formula	symmetry	case	lab value	theory	remark	result
AgHg2AlS4	I-42m	Zn substituting for Ag, 1 in 5	-	HSE06	doubtful: it includes the strain energy of another functional's geometry	substitution energy E_sub 0.12 eV
ZrSiO4	I4_1/amd, tetragonal	Ag at the Si position (AgSi), 1 of 6 replaced	undoped ZrSiO4 (body-centred tetragonal, I41/amd): band gap = 6.5 eV (approximate)	B3PW91	-	calculated maximum bandgap in the neighbourhood of the Fermi energy 3.132 eV; calculated electronic gap between occupied and empty levels 2.155 eV; net spin magnetisation per cell 1 μB; maximum local spin moment 0.349 μB
GdAu2Si2	I4/mmm, tetragonal	(100) surface plane, d_slab = 8.5 Å	-	HSE06	-	electronic DOS in a window of about ±0.2 eV centered on the Fermi energy 0.363 states/eV per atom; spin polarisation near the Fermi level 31.37 %; maximum local spin moment 7.241 μB
CdGeTeO6	P312	(11-20) surface, 5.1 Å film	-	r2SCAN+rVV10	-	specific surface energy 1.54 J m⁻²
In2PAs	P-6m2	-	-	HSE06	doubtful: it includes the strain energy of another functional's geometry	ΔH_f 0.00 eV/atom
RuAl2	I4/mmm, tetragonal	-	-	BEEF-vdW	-	V/N 14.0 Å³/atom
ScCoRhSn	Pmmm, orthorhombic	-	-	LDA	-	electronic DOS in a window of about ±0.4 eV centered on the Fermi energy 0.629 states/eV per atom; spin polarisation near the Fermi level 2.45 %; maximum local spin moment 0.578 μB
CdVO3	Pnma	(100) surface, 7.1 Å film	-	r2SCAN	-	calculated E_g 0.40 eV
In2Sb2Se3Te3	C2/m, monoclinic	-	-	HSE06+D3(BJ)	-	calculated E_g 0.00 eV
Mg5PdZn2	Fmmm, orthorhombic	neutral missing Pd atom (VPd), 32-atom supercell, referenced to the pure elements	-	LDA	-	E_form 2.04 eV
SnSi3	Pmmn, orthorhombic	-	-	r2SCAN	-	lattice parameter a 4.035 angstrom; length of lattice vector b 8.086 angstrom; lattice parameter c 5.741 angstrom
TiIn2	Cmmm, orthorhombic	-	-	BEEF-vdW	-	calculated E_g 0.00 eV
NiAg2Al5	R3m, rhombohedral	(11-20) surface plane, d_slab = 7.1 Å	-	LDA	doubtful: the cells may differ in a second way, such as a distortion that only some of them made, so their differences needn't come from the stated change	electronic DOS in a window of about ±0.2 eV centered on the Fermi energy 0.553 states/eV per atom
Pd2O3	Cmmm, orthorhombic	neutral interstitial C atom (C_i), Pd-rich limit, 30-atom supercell	-	SG4	doubtful: it includes the strain energy of another functional's geometry	E_form 1.60 eV
K2MgGeS4	I-42m, tetragonal	-	-	SevenNet-l3i5 (machine-learned potential)	-	V/N 25.1 Å³/atom
CsZnAs	P-6m2	(11-20) surface, 8.4 Å film	-	HSE06	-	calculated E_g 1.80 eV
W2SSe2Te	P3m1, trigonal	neutral missing W atom (VW) (next to 3 Se and 3 Te), 24 atoms per supercell	-	HSE06+D3(BJ)	-	maximum local spin moment 0.000 μB
Mg6IrZn	I4/mmm, tetragonal	Cu at the Zn position (CuZn), 1 of 9 replaced	-	HSE06	-	substitution energy E_sub -0.21 eV
V2NbTa2C5	I4/mmm, tetragonal	(110) surface plane, d_slab = 6.5 Å	-	optB88-vdW	-	electronic DOS in a window of about ±0.2 eV centered on the Fermi energy 0.502 states/eV per atom
UOs2	P6_3/mmc, hexagonal	(10-10) surface plane, d_slab = 9.3 Å	-	HSE06	-	WF 4.01 eV
Sc2NbSi2	P4/mbm, tetragonal	Hf at the Sc position (HfSc), 1 of 12 replaced	-	PBEsol	-	substitution energy E_sub -0.37 eV
delafossite AgInO2	-	Li at the Ag position (LiAg), 1 of 7 replaced	-	WC	doubtful: it includes the strain energy of another functional's geometry	substitution energy E_sub -2.44 eV
LaIrIn4	Pmma, orthorhombic	-	-	r2SCAN	-	V/N 23.6 Å³/atom
ScHf2Pt9	P4/mmm, tetragonal	neutral interstitial O atom (O_i), 24-atom supercell, referenced to the pure elements	-	SevenNet-l3i5 (machine-learned potential)	-	E_form 0.14 eV